We ran r2SCAN with half a core hole on an O atom (of a hydroxyl; neighbours In at 2.16 Å (which has 5 O), In at 2.29 Å (6 O), In at 2.46 Å (6 O); H at 0.972 Å; 0.97 Å from the defect) at interstitial H (charge +1; as a hydroxyl; nearest metals In at 2.7 Å, In at 2.7 Å, In at 2.7 Å, In at 3.2 Å and In at 3.2 Å) in amorphous indium gallium zinc oxide with an atomic ratio of In:Ga:Zn = 10:1:1 (1 eV broadening, energy scale calibrated to ZnO's measured peak) (remark: not checked against measurements; a learned potential made the glass; the structure isn't a minimum in HSE06) and found that its O K-edge absorption cross section at the 1st of 2 peaks is 1.43 Mb and its O K-edge XAS intensity at the top of peak 2 of 2 (as a cross section) is 0.50 Mb.
We ran DFT (r2SCAN) on hydrogen interstitial (H_i) in amorphous In-Ge oxide with In:Ge = 5:1 (charge -1, as a hydroxyl whose O is bonded to In at 2.20 Å, In at 2.35 Å, In at 2.40 Å, with the next O 1.83 Å from H) (remark: a learned potential made the glass; this method's wavenumbers just missed their lab check) and found that its ω(O-H), harmonic stretch is 3438 cm⁻¹, its O-H bond length is 0.977 angstrom and its Bader charge on H is 0.59 e.
When boron in-diffusion at Rh(100) (1.7 B atoms/nm², from its most stable site up to 2.15 Å deep to that 2.15 to 4.3 Å deep) is calculated with r2SCAN+rVV10 + harmonic transition-state theory on rescaled rev-vdW-DF2 geometries and vibrations (remark: not checked against measurements), the log₁₀ k (T = 200 °C, k in s⁻¹) is -6.9, the log₁₀ k (T = 300 °C, k in s⁻¹) is -3.4 and the log₁₀ k (T = 400 °C, k in s⁻¹) is -0.9.
We ran RPBE on r2SCAN geometries on Mo diffusion via vacancies in orthorhombic dinickel silicide [Pnma] (on Ni's site, paired with a vacancy of Ni, axes b < a < c) (remark: the same calculation in r2SCAN missed its lab check) and found that its Q at fixed vacancy concentration is 1.52 eV.
When the reaction O-SiH3* + glycol → O-SiH2(OCH2CH2OH)* + H2 (co-reactant's ligand exchange; following O-H* + SiH3(NiPr2) → O-SiH3* + HNiPr2; the grafted Si is bonded to one O of the surface) on hydroxylated α-cristobalite SiO2(101) (single silanols, 4.9 OH/nm²) (1.63 nm² cell) is calculated with HSE06-D3(BJ)//r2SCAN+rVV10, the calculated thin-slab Eg including surface states prior to reaction is 7.51 eV, the vacuum-referenced highest occupied level of the unreacted slab is -8.85 eV, the vacuum-referenced LUMO level of the slab prior to the reaction is -1.34 eV, the calculated transition-state bandgap of the thin slab with surface states included is 6.08 eV, the calculated thin-slab band gap including surface states after the reaction and removal of any gaseous product is 7.46 eV and the highest occupied level of the slab relative to the vacuum level after the reaction and removal of any gaseous product is -8.25 eV.
When a substitutional N impurity at the O site next to a substitutional Si impurity at the Al site in α-aluminum oxide (charge +1, spin 1/2, about C1 symmetry, nucleus: O with 1 Si at 1.86 Å and 3 Al at 1.89 to 2.01 Å, 2.56 Å from the atom with the most spin) is calculated with hybrid DFT (HSE06), the ¹⁷O A-tensor eigenvalue of smallest magnitude is -2.19 MHz, the principal component of A(¹⁷O) with the second-largest magnitude is -2.22 MHz, the ¹⁷O principal hyperfine coupling constant (largest in magnitude) is -19.6 MHz and the core-polarization contribution to the ¹⁷O isotropic hyperfine coupling constant is 4.42 MHz.
We ran PBEsol on HSE06 geometries on a substitutional Al impurity at the La site next to a missing O atom in hexagonal lanthana [P-3m1] (charge -1, spin 1/2, on the O site with 4 La at a mean 2.39 Å, about Cs symmetry, nucleus: Al with 3 O at 1.84 to 1.86 Å, part of the defect, 3.93 Å from the atom with the most spin) (remark: the isotropic part lacks core polarization) and found that its ²⁷Al isotropic hyperfine coupling constant is -15.2 MHz and its ²⁷Al dipolar hyperfine coupling b (A∥ = a_iso + 2b) is 0.37 MHz.
We ran HSE06 (relaxed in HSE06) on a single H substituting for one O in amorphous In–Sn oxide of composition In:Sn = 9:1 (remark: a learned potential made the glass; not checked against measurements) and found that its spread (1σ) over sites in the reaction energy per H of H2 gas filling the vacancy, with charge 0 empty and +1 filled and the Fermi energy at the CBM is 0.29 eV and its spread (1σ) over sites in the reaction energy per H of H2 gas filling the vacancy, with charge +2 empty and +1 filled and the Fermi energy at the CBM is 0.34 eV.
We ran rev-vdW-DF2 on MoCp(CO)2(NO) adsorbed on Mo(321) precovered with 10.8 O per nm² (1.67 nm² cell) (remark: this method missed its lab check on clean surfaces; it may split as it lands) and found that its ΔΔE_ads vs. clean surface (positive = weaker binding) is 3.19 eV.
When the loss of one Cl atom from adsorbed SiH2Cl to the Si/Ti-terminated Ti5Si3(0001) surface, leaving SiH2* and Cl* is calculated with harmonic transition-state theory on rev-vdW-DF2 (remark: this method missed its lab check on barriers; the program warned about an electronic state; the barrier may be too low, as DFT didn't follow the whole path), the log10 of the forward rate constant in s⁻¹ at 200 °C is 8.4, the log10 of the forward rate constant in s⁻¹ at 300 °C is 9.1, the log10 of the forward rate constant in s⁻¹ at 400 °C is 9.7 and the log10(k_rev/s⁻¹) at 300 °C, per site at unit coverages is 0.0.
When the reaction MoCp2* → Mo(Cp)* + (Cp)* on Mo/Si-terminated tetragonal MoSi2(110) is calculated with optB88-vdW//rev-vdW-DF2 (remark: this method puts whole depositions too far uphill), the ΔE_rxn (species adsorbed separately) is 0.05 eV.
When a substitutional Ce impurity at the Al site in cubic Al3InP4 [P-43m] (an ordered alloy, with the pure elements as reservoirs) is calculated with r2SCAN with HSE06 band edges (remark: not checked against measurements), the defect formation energy at mid-gap is 0.34 eV and the most stable charge state with the Fermi level at midgap is 0.00 e.
We ran harmonic transition-state theory on RPBE//rev-vdW-DF2 on the splitting of surface-bound Si3H8 into adsorbed SiH3SiHSiH3 and one hydrogen adatom on the silicon-terminated (111) face of CoSi2 precovered with 9.0 chlorine atoms per square nanometer (1.12 nm² cell) (remark: the surface itself rearranges; the layer rearranges into a higher form than its reference, and a lower one may exist; may include a further rebuilding of the surface) and found that its log10(k_rev/s⁻¹) at 300 °C, per site at unit coverages is 7.3 and its log10 of the reactive sticking coefficient at 300 °C, neglecting site blocking by the layer is -37.6.
We ran CCSD(T)//PBE0-D3(BJ) on the gas-phase reaction Sr(OAc)2 → Sr(OAc) + OAc (remark: not checked against measurements; the program warned about an electronic state) and found that its DH_298 (bond dissociation enthalpy) is 537.4 kJ/mol.
We ran r2SCAN+rVV10 on the etch step (*Ge)2(*GeH)Ge(SH) + HF(g) + HF(g) → (*Ge)(*GeH)GeF(SH) + *GeH + HF(g) (HF breaking the Ge-Ge back bond, with a second HF as the proton's relay) on Ge(100)-(2×1) with one SH and one H on each dimer, all SH on the same side of the dimer row (at a site where one Ge atom starts bonded to S at 2.26, Ge at 2.45, Ge at 2.46, Ge at 2.50 Å, 1.28 nm² cell) (remark: this method missed its lab check on barriers) and found that its activation energy from the adsorbed state is 1.50 eV, its transition-state energy vs. reactants at infinite separation is 0.46 eV and its reverse activation barrier relative to the adsorbed products is 0.55 eV.
When hexagonal molybdenum disulphide [P6_3/mmc] (2H polytype, in tension along [10-10], other stresses relaxed) is calculated with r2SCAN+rVV10, the tensile Cauchy stress σ at a strain of 15% is 21.3 GPa, the tensile Cauchy stress σ at a strain of 17.5% is 23.1 GPa, the tensile Cauchy stress σ at a strain of 20% is 24.6 GPa, the tensile Cauchy stress σ at a strain of 22.5% is 25.5 GPa, the tensile Cauchy stress σ at a strain of 25% is 26.0 GPa and the tensile Cauchy stress σ at a strain of 27.5% is 25.9 GPa.